DFT results

an unsupported (001) nanosheet comprising 2 cationic layers of orthorhombic Pca21-Hf₀.₅Zr₀.₅O₂ (clean slab, c as the polar axis, Hf layers alternating with Zr layers, sides named by the initial, as-cut polarization) was studied in LDA on r2SCAN+rVV10 geometries (remark: not checked against measurements; the film left that phase as it relaxed, and what it became depends on the search), where its surface excess energy per unit area relative to the parent crystal, averaged over both sides equals 1.603 J/m2, its E_rel (reference: bulk monoclinic P21/c) equals 1366.8 meV per cation and its vacuum-level shift on going from the negatively to the positively polarised face equals 0.00 eV.
Within one-shot HSE06 on r2SCAN+rVV10 orbitals and geometries, an unsupported (101) nanosheet comprising 8 cationic layers of orthorhombic Pca21-HfO₂ (polar axis along c, 1 HF adsorbed on each surface per 36 Å² cell) (remark: not checked against measurements; includes the effect of the field from its faces' net charge) is found to have a surface excess energy per unit area relative to the parent crystal and gaseous HF at 0 K, averaged over both sides of 0.654 J/m2, an energy with respect to the bulk monoclinic (P21/c) phase and isolated HF at 0 K of 257.6 meV per cation and an adsorption energy per HF relative to the bare film (negative if favorable) of -2.901 eV.
Within one-shot HSE06 on r2SCAN+rVV10 orbitals and geometries, an unsupported (111) nanosheet comprising 5 cationic layers of orthorhombic Pca21-ZrO₂ (polar axis along c, 1×2 cell, OH⁻ added to the positive face and H⁺ to the negative face, 1 of each per 92 Å² cell) (remark: not checked against measurements; includes the effect of the field from its faces' net charge) is found to have a surface excess energy per unit area relative to the parent crystal and gaseous H₂O at 0 K, averaged over both sides of 1.053 J/m2, an energy with respect to the bulk monoclinic (P21/c) phase and isolated H₂O at 0 K of 363.2 meV per cation and an E_ads per charge pair put on the faces of the bare film by taking up H₂O (negative if favourable) of -2.196 eV.